Computed values

[HSE06] Ge6S3Se2Te [Cm, no. 8], point defect Cl_Se (site 2 of 2), 1 in every 6 substituted: calculated widest DOS gap near the Fermi level E_F = 0.346 eV, calculated energy gap between occupied and unoccupied states = 0.000 eV